{"formula": "SnPbS2", "sg": "P4/mmm, tetragonal", "xc": "r2SCAN", "ρ [g/cc]": 6.310, "mean NN distance [Å]": 2.948, "mean interatomic distance between lead and its 6 nearest neighbouring atoms [Å]": 2.949, "mean interatomic distance between tin and its 6 nearest neighbouring atoms [Å]": 2.949, "lab value": "SnPbS2 (teallite, Pnma): density 6.36 g/cm³ (measured on mineral)"}
{"formula": "Heusler TiAlCo2", "xc": "PBE", "ρ [g/cc]": 6.463, "mean NN distance [Å]": 2.524, "unit-cell edge length a [Å]": 5.829, "mean interatomic distance between titanium and its 8 nearest neighbouring atoms [Å]": 2.524, "mean interatomic distance between aluminum and its 8 nearest neighbouring atoms [Å]": 2.524, "lab value": "a = 5.848 Å (L2_1)"}
{"formula": "MgZnAl4O8", "sg": "F-43m", "xc": "LDA", "ρ [g/cc]": 4.201, "mean NN distance [Å]": 1.903, "unit-cell edge length a [Å]": 8.014, "mean interatomic distance between magnesium and its 4 nearest neighbouring atoms [Å]": 1.923, "mean interatomic distance between zinc and its 4 nearest neighbouring atoms [Å]": 1.925}
{"formula": "NaBaIn2GaP4", "sg": "P-42m", "xc": "PBE", "ρ [g/cc]": 3.762, "mean NN distance [Å]": 2.646, "unit-cell edge length a [Å]": 6.504, "c-axis lattice parameter [Å]": 6.090, "mean interatomic distance between indium and its 4 nearest neighbouring atoms [Å]": 2.780, "mean interatomic distance between gallium and its 4 nearest neighbouring atoms [Å]": 2.546}
{"formula": "InGaS3", "sg": "R3c, rhombohedral", "xc": "PBE", "ρ [g/cc]": 4.485, "mean NN distance [Å]": 2.437, "unit-cell edge length a [Å]": 6.447, "c-axis lattice parameter [Å]": 17.33, "mean interatomic distance between indium and its 6 nearest neighbouring atoms [Å]": 2.641, "mean interatomic distance between gallium and its 6 nearest neighbouring atoms [Å]": 2.534}
{"formula": "Zr2TiSiO8", "sg": "I-4m2", "xc": "PBE", "ρ [g/cc]": 4.499, "mean NN distance [Å]": 1.797, "unit-cell edge length a [Å]": 6.769, "c-axis lattice parameter [Å]": 6.225, "mean interatomic distance between zirconium and its 4 nearest neighbouring atoms [Å]": 2.151}
{"formula": "ordered Sn0.2Si0.6Ge0.2C", "sg": "C2221, orthorhombic", "xc": "r2SCAN", "ρ [g/cc]": 4.775, "mean NN distance [Å]": 1.930, "unit-cell edge length a [Å]": 4.526, "b lattice parameter [Å]": 22.79, "c-axis lattice parameter [Å]": 4.526, "mean interatomic distance between silicon and its 4 nearest neighbouring atoms [Å]": 1.909}
{"formula": "ordered Zn0.4Cd0.6S0.8Te0.2", "sg": "I-4m2, tetragonal", "xc": "PBEsol", "ρ [g/cc]": 5.015, "mean NN distance [Å]": 2.450, "unit-cell edge length a [Å]": 4.068, "c-axis lattice parameter [Å]": 28.97, "mean interatomic distance between zinc and its 4 nearest neighbouring atoms [Å]": 2.364, "mean interatomic distance between cadmium and its 4 nearest neighbouring atoms [Å]": 2.598}
{"formula": "ordered ScTa0.5Nb0.5O4", "sg": "C222, orthorhombic", "xc": "r2SCAN", "ρ [g/cc]": 5.145, "mean NN distance [Å]": 1.992, "unit-cell edge length a [Å]": 5.566, "b lattice parameter [Å]": 10.25, "c-axis lattice parameter [Å]": 5.565, "mean interatomic distance between tantalum and its 6 nearest neighbouring atoms [Å]": 1.987}
{"formula": "Ca3MgOF6", "sg": "Pmn21, orthorhombic", "xc": "PBEsol", "ρ [g/cc]": 3.111, "mean NN distance [Å]": 2.131, "unit-cell edge length a [Å]": 7.559, "b lattice parameter [Å]": 5.295, "c-axis lattice parameter [Å]": 7.322, "mean interatomic distance between magnesium and its 7 nearest neighbouring atoms [Å]": 2.229}
{"formula": "L10 CuNi", "xc": "PBEsol", "ρ [g/cc]": 9.416, "mean NN distance [Å]": 2.465, "mean interatomic distance between nickel and its 12 nearest neighbouring atoms [Å]": 2.480, "mean interatomic distance between copper and its 12 nearest neighbouring atoms [Å]": 2.480}
{"formula": "ordered Cs0.75K0.25Cl", "sg": "Pm-3m, cubic", "xc": "PBE", "ρ [g/cc]": 2.884, "mean NN distance [Å]": 3.468, "unit-cell edge length a [Å]": 6.936, "mean interatomic distance between potassium and its 6 nearest neighbouring atoms [Å]": 3.468, "mean interatomic distance between cesium and its 6 nearest neighbouring atoms [Å]": 3.468}
{"formula": "Ca4OF6", "sg": "P42/nmc, tetragonal", "xc": "PBEsol", "ρ [g/cc]": 3.069, "mean NN distance [Å]": 2.278, "unit-cell edge length a [Å]": 7.597, "c-axis lattice parameter [Å]": 5.443, "mean interatomic distance between calcium and its 7 nearest neighbouring atoms [Å]": 2.336}
{"formula": "Sr2TiSnO6", "sg": "P4/mmm, tetragonal", "xc": "PBE", "ρ [g/cc]": 5.582, "mean NN distance [Å]": 2.154, "unit-cell edge length a [Å]": 5.681, "c-axis lattice parameter [Å]": 4.035, "mean interatomic distance between strontium and its 12 nearest neighbouring atoms [Å]": 2.845}
{"formula": "Tl2ZnI2Cl2", "sg": "P21, monoclinic", "xc": "PBE", "ρ [g/cc]": 5.066, "mean NN distance [Å]": 2.659, "unit-cell edge length a [Å]": 7.295, "b lattice parameter [Å]": 8.033, "c-axis lattice parameter [Å]": 9.533, "interaxial angle β in the conventional cell [degrees]": 110.4}
{"formula": "SnPbSi3Ge5", "sg": "P1, triclinic", "xc": "r2SCAN", "ρ [g/cc]": 5.280, "mean NN distance [Å]": 2.457, "unit-cell edge length a [Å]": 5.805, "b lattice parameter [Å]": 7.075, "c-axis lattice parameter [Å]": 7.112, "mean interatomic distance between tin and its 4 nearest neighbouring atoms [Å]": 2.634}